Simulation summary

At the HSE06 on r2SCAN geometries level, MgO in #225 (under (001)[100] shear, all other stress components relaxed) (remark: on a coarse k-mesh that may miss the band edges) shows an Eg at the highest stress reached with r2SCAN of 4.74 eV.
At the RPBE//rev-vdW-DF2 level, HCl* → Cl* + H* on O-precovered Mo(110) (10.7 O/nm²) (1.12 nm² surface supercell) (remark: the layer rearranges into a lower form than its reference; the layer has a lower arrangement that the search missed; the saddle is mainly another motion than the bond's breaking) shows an activation barrier for the back reaction starting from separately adsorbed products of 1.82 eV.
At the r2SCAN molecular dynamics level, the recoil ejection of SiCl3 from the surface of clean Si(100)-p(2×2) buckled-dimer surface after addition of 6.8 HCl per nm² (single trajectory, recoil energy 4.343 eV, whole SiCl3 group kicked along the outward surface normal, 1 Si–Si bond to the surface, group's Si atom 1.03 Å below the topmost atom, 1.18 nm² cell, 0 K) shows a maximum slab-atom displacement d_max as the SiCl3 clears the surface of 0.79 Å.
At the transition-state theory on ωB97M-V//r2SCAN+rVV10 level, the reaction N-H* + SiMe3(NMe2) → N-SiMe3* + HNMe2 (SiMe3(NMe2) = (dimethylamino)trimethylsilane) on aminated monoclinic HfO2(001), with 3.8 bridging NH2 and 3.8 bridging OH per nm² (1.06 nm² cell, gas at 10 Pa) (remark: r2SCAN+rVV10 missed its lab check on sticking probabilities; a lower path may exist; the slab has a lower form) shows an Arrhenius activation energy referenced to the adsorbed state at 250 °C of 1.59 eV, a log10 of the surface reaction rate constant relative to the adsorbed state, k in s⁻¹, T = 250 °C of -4.4, a decadic logarithm of the reverse reaction rate constant, k in s⁻¹, at 250 °C of -4.9 and a log10 of the probability of reaction per gas-surface collision at 250 °C of -15.4.
According to ωB97M-V/SMD//B3LYP-D4, the second intermediate in the aqueous cleavage of the Si-N bond of Si(NH2)2(OH)-NHSiH3 (a cluster model of silicon nitride) by NH2O⁻ (3 further explicit waters, etchant at 1 mol/L, associative path; at this point: adduct) has a Wiberg index of the scissile Si–N bond to the leaving group of 0.31, a central Si atomic charge (IAO) of 1.76 e and an IAO charge on the leaving N of -0.96 e.
At the transition-state theory on HSE06-D3(BJ)//r2SCAN+rVV10 level, the reaction O-H* + MoO2Cl2 → O-MoO2Cl* + HCl at a full inhibitor layer of 1,2-ethanedithiol (bound by ethanedithiol + OH* → C2H5S2* + H2O; 2.7 per nm²), less one molecule per cell, on amorphous Al2O3 surface bearing 7.2 OH groups per nm² (surface cell area 1.11 nm², p = 10 Pa) (remark: not checked against measurements; one patch of a glass that a learned potential made; the slab has a lower form; with estimated vibrations) shows a log10 of the net turnover frequency in s⁻¹ at 250 °C, neglecting competing reactions of 2.4, a log10 of the net turnover frequency in s⁻¹ at 400 °C, neglecting competing reactions of 2.3 and a log10 of the net turnover frequency in s⁻¹ at 550 °C, neglecting competing reactions of 1.6.
At the r2SCAN meta-GGA level, a Si-centred dangling bond with mixed Si₂Ge back-bonding in HfO2/SiO2/Si0.5Ge0.5(001) strained to Si (0.6 Å into the Si0.5Ge0.5 from interface 4, the lower (001) face of Si0.5Ge0.5 against SiO2, total charge 0, reaction: Si• + H2 → Si-H + H) (remark: one path at one site in one model; the released atom ends up bonded, not free; the products have a lower arrangement; the same calculation in HSE06 missed its lab check) shows a reverse barrier of 0.78 eV and a reaction energy ΔEr (EFS − EIS) of 0.22 eV.
According to RPBE on rescaled rev-vdW-DF2 geometries, O/Mo3Si(110) (Si-terminated surface) (1.5 O atoms per nm², energetically preferred site) (remark: the same calculation in rev-vdW-DF2 missed its lab check on pure metals) has an oxygen chemisorption energy (gas reference: H2O minus H2, exothermic negative) of -0.29 eV.
According to PBEsol + transition-state theory with r2SCAN vibrations, Al2Ti in #65 (0.2 at.% off stoichiometry on the Al-rich side, lattice constants a < b) (remark: the same calculation in r2SCAN missed its lab check on diffusion in compounds; a lower path may exist) has an activation energy for net-transport (non-tracer) diffusion of whole formula units along the c axis at 300 °C of 3.39 eV, a log10 of the mass-transport (not tracer) diffusion coefficient of whole formula units in cm²/s at 100 °C along the c axis of -48.4, a log10 of the mass-transport (not tracer) diffusion coefficient of whole formula units in cm²/s at 300 °C along the c axis of -32.4 and a log10 of the mass-transport (not tracer) diffusion coefficient of whole formula units in cm²/s at 400 °C along the c axis of -28.0.
At the r2SCAN + T-matrix and Boltzmann transport level, Al-site Bi in AlN (1×10²⁰ cm⁻³ of defects in the +2 charge state, neglecting phonon-carrier scattering) (remark: this method missed its lab check on dopants that give free carriers; the defect's scattering is probably a little low) shows an average phonon-defect scattering rate at 2 THz due to force-constant changes only of 0.22 ns⁻¹, an average phonon-defect scattering rate at 3 THz due to force-constant changes only of 1.4 ns⁻¹, an average phonon-defect scattering rate at 4 THz due to force-constant changes only of 5.2 ns⁻¹, an average phonon-defect scattering rate at 6 THz due to force-constant changes only of 64 ns⁻¹, an average phonon-defect scattering rate at 8 THz due to force-constant changes only of 98 ns⁻¹ and an average phonon-defect scattering rate at 12 THz due to force-constant changes only of 48 ns⁻¹.
At the PBEsol ΔSCF on r2SCAN+rVV10 geometries level, a Hf atom (in C11H13Hf; bonded to 11 C, and to O of the surface) of the adsorbed product of the step O-H* + HfCp2Me2 → O-Hf(C5H5)2Me* + CH4 on α-cristobalite SiO2(101) surface with 4.9 single silanol groups per nm² (surface coverage 0.61 nm⁻²) (remark: not checked against measurements; the product may have lower forms; less sure for a transition metal in a compound) shows a core-level Hf 4f7/2 binding-energy shift (relative to Hf bonded to 12 C in gaseous HfCp2Me2) of 0.47 eV.
At the r2SCAN+rVV10 level, ilmenite-type LaScO3 (stress-free, space group R-3) (remark: not checked against measurements; the ilmenite-type cell's phonons weren't tested) shows a mean distance between lanthanum and its coordinating neighbours of 2.413 Å, a CN_eff(La) of 5.6, a mean distance between scandium and its coordinating neighbours of 2.131 Å and a CN_eff(Sc) of 5.9.
At the r2SCAN meta-GGA level, an H atom (neighbours In at 1.85 Å (which has 4 O); nearest O at 2.52 and 2.60 Å) at an O vacancy holding one H (charge +1; as H on metal; the missing O was bonded to 3 Ga; nearest metals Ga at 1.6 Å, Ga at 2.1 Å, Ga at 2.7 Å, Ga at 2.8 Å and In at 3.3 Å) in a-InGaZnO4 (cooling rate 3 K/ps) (remark: such values missed their lab check, which had only other elements; a learned potential made the glass; includes a lasting rearrangement of the glass) shows a C_Q(²H) of 0.036 MHz and an EFG asymmetry parameter η of 0.33.
According to ωB97M-V//ωB97X-D3(BJ), gaseous BCl(NHtBu) (name: (tert-butylamido)chloroboron) (remark: not checked against measurements) has an adiabatic electron affinity (EA_a) of 0.76 eV.
According to PBE0-D3(BJ)/SMD//B3LYP-D4 with no outer waters, the aqueous conversion of [Ti(C2H3O2)(OH)3(H2O)] (distorted octahedral, singlet, ligand bound by 2 carboxyl O) to [Ti(C2H3O2)(OH)3] (trigonal bipyramidal, singlet, ligand bound by 2 carboxyl O) (balanced by liquid water; ligand, in any protonation state: acetate) (remark: not checked against measurements) has a standard Gibbs energy difference (products − reactants) at 25 °C of -0.2 kJ mol⁻¹.
According to scalar-relativistic MP2, an isolated pair of neutral Rh and Ba atoms (lowest electronic state found, head-on collision, by centre-of-mass energy) (remark: not checked against measurements; less sure, as one determinant describes the pair poorly) has a minimum internuclear distance at a collision energy of 1000 eV of 0.721 Å.
According to r2SCAN meta-GGA, Heusler Rh2CuSn in Fm-3m (r2SCAN structure) has a mean Fermi velocity vF of 7.14 ×10⁵ m/s.
At the harmonic transition-state theory on RPBE//rev-vdW-DF2 level, the surface reaction SiCl3CH3_ads → CH3_ads + SiCl3_ads over Ir(111) (remark: only an estimate, as no saddle converged; the reactant is unbound in this method, so this means little) shows a lg(k_fwd/s⁻¹) at 200 °C of 0.4, a lg(k_fwd/s⁻¹) at 300 °C of 2.5 and a lg(k_fwd/s⁻¹) at 400 °C of 3.9.
At the optB88-vdW//rev-vdW-DF2 level, SiHCH3(ads) → SiCH3(ads) + H(ads) on Si-terminated TaSi2(10-12) (remark: not checked against measurements; the surface itself rearranges) shows a ΔE_rxn (species adsorbed separately) of -0.03 eV.
According to DD-RSH-CAM, Zr on Cd's site in zinc-blende CdS in F-43m (remark: a further charge may be stable) has an upper limit of the stable charge-state range of 2 e and a lowest thermodynamically stable charge state of 0.00 e.
According to r2SCAN+rVV10 on rescaled r2SCAN geometries, B trapped at a vacancy of Ru in RuAl in Pm-3m (B next to 7 Ru and 1 Al, one Al atom moved from its own site to a site of Ru, including the vacancy's formation, B taken from α-rhombohedral B, removed Ru referred to the pure element) (remark: not checked against measurements) has an E_sol (no ZPE) of 1.82 eV.
At the r2SCAN meta-GGA level, CsCl-type RuAl(110) under a thin melt-quenched SiO2 layer deposited with about 4 extra O atoms per nm² (overlayer of 43 atoms/nm², configurational average (n = 2), 101 Å² surface supercell) (remark: a learned potential made the layer) shows a d(Al–O), mean over bonds between added atoms and substrate of 1.89 Å and a d(Ru–O), mean over bonds between added atoms and substrate of 2.30 Å.
At the B3LYP-D4/C-PCM with no outer waters level, CuF(H2O)5⁺ (aq) (octahedral coordination, spin doublet) shows a highest harmonic vibrational frequency of 3842 cm-1.
At the r2SCAN on r2SCAN+rVV10 geometries level, an S atom (bonded to H and C) of gaseous methanethiol (MeSH) (free gas-phase molecule) shows a S Bader charge (ground state) of 0.07 e and an atoms-in-molecules (AIM) charge on S with the core vacancy present and its charge counted of 0.06 e.